First-principles data

Crystal  Space group  Case  Functional  Result
B4 MgSe  -  (112̄0) surface plane, film thickness 6.3 Å  HSE06@PBE  conduction band minimum below the vacuum level 3.0 eV
MoNi  P4/mmm  (101) surface plane, film thickness 8.6 Å  GGA-PBE  computed band gap E_g 0.0 eV